Computed values

| Formula | Symmetry | Case | Functional | Remark | Surface energy per unit area [J/m^2] |
|---|---|---|---|---|---|
| La3AlTe6 | Cmc21 | (111) surface | r²SCAN+rVV10 | - | 0.58 |
| orthorhombic TlGdMo2O8 (010) surface | Pbcn, orthorhombic | - | r²SCAN+U | - | 0.16 |
| C15b Laves phase CaMgNi4 (211) surface | - | - | r2SCAN | - | 1.58 |
| rhombohedral Pb2ZrTiO6 (11-23) surface | R3, rhombohedral | - | r2SCAN | - | 0.99 |
| tetragonal CaAg2Si2 (101) surface | I4/mmm, tetragonal | - | r2SCAN | - | 1.06 |
| hexagonal ZnTi3N2 (10-10) surface | P63/mmc, hexagonal | - | r2SCAN | - | 1.71 |
| USn3 | Pm-3m | (111) surface | r2SCAN | - | 0.60 |
| Y3ScO6 | R-3 | (21-31) surface | r2SCAN | - | 1.38 |
| cubic MgPt2 (331) surface | Fd-3m, cubic | - | r2SCAN | - | 1.38 |
| orthorhombic Ga8GeO14 (013) surface | Pmc21, orthorhombic | - | r2SCAN | perhaps lowered by a distortion | 1.21 |
| rhombohedral ScSbO3 (10-10) surface | R3m, rhombohedral | - | r2SCAN | - | 0.88 |
| hexagonal Sc6FeAs2 (21-30) surface | P-62m, hexagonal | - | r²SCAN+rVV10 | - | 1.27 |
| orthorhombic perovskite CaIrO3 (301) surface | - | - | r2SCAN | - | 1.49 |
| AsHS2 | Pna21 | (110) surface | r2SCAN | - | 0.07 |
| θ-TaN (20-21) surface | - | - | r2SCAN | - | 3.25 |
| orthorhombic SrZnSb2 (401) surface | Pnma, orthorhombic | - | r²SCAN+rVV10 | - | 0.59 |
| rhombohedral La6TcO12 (10-10) surface | R-3, rhombohedral | - | r2SCAN | - | 0.75 |
| monoclinic Ba3Cu4As4 (601) surface | C2/m, monoclinic | - | r2SCAN | - | 0.59 |
| trigonal Sc3AgGa2 (10-18) surface | P-3m1, trigonal | - | r2SCAN | - | 1.40 |
| Ta7Mo5 | P4/mmm | (112) surface | r2SCAN | - | 2.99 |
| tetragonal Ta5Mn3 (110) surface | P-4m2, tetragonal | - | r2SCAN | - | 2.52 |
| orthorhombic ZrPdGe (210) surface | Pnma, orthorhombic | - | r2SCAN | - | 1.60 |
| rhombohedral Ti5Al2CN2 (01-15) surface | R3m, rhombohedral | - | r2SCAN | - | 2.07 |
| rhombohedral LuBiO3 (01-12) surface | R3c, rhombohedral | - | r2SCAN | - | 0.78 |
| cubic PbSe (211) surface | Pm-3m, cubic | - | r²SCAN+rVV10 | perhaps lowered by a distortion | 0.27 |
| rhombohedral AgAsO3 (2-1-13) surface | R-3, rhombohedral | - | r2SCAN | - | 0.55 |
| orthorhombic Ca2Ni2Cu (041) surface | Cmce, orthorhombic | NSP calculation | r²SCAN+rVV10 | - | 1.13 |
| Ta2C | P-31m | (10-11) surface | r2SCAN | - | 3.18 |
| monoclinic Ca2Nb2O7 (010) surface | C2/m, monoclinic | - | r2SCAN | - | 0.81 |
| rhombohedral Au6Cd8Al (2-1-16) surface | R-3, rhombohedral | - | r2SCAN | - | 0.82 |
| thortveitite-type Sc2Ge2O7 | C2/m | (110) surface | r²SCAN+rVV10 | - | 1.13 |
| rhombohedral Mg3IrO6 (21-31) surface | R-3, rhombohedral | - | r2SCAN | may be polar | 1.39 |